Calculated properties

3C-SiC [F-43m, cubic], cadmium incorporated on the carbon sublattice (Cd_C) by DD-RSH-CAM (remark: a lower state may be missing) -> (3+/2+) charge transition level above the VBM 1.19 eV, (3+/2+) charge transition level below the CBM 1.25 eV, (2+/1+) charge transition level above the VBM 1.54 eV, (2+/1+) charge transition level below the CBM 0.90 eV, (1+/0) charge transition level above the VBM 2.26 eV, (1+/0) charge transition level below the CBM 0.18 eV
Y on W's site beside a vacancy of S in free-standing monolayer 2H-WS2 by rev-vdW-DF2 (remark: such values missed their lab check) -> (1-/2-) charge transition level above the VBM 1.83 eV, (1-/2-) charge transition level below the CBM 0.03 eV, (-1/-2) transition level referenced to vacuum -4.10 eV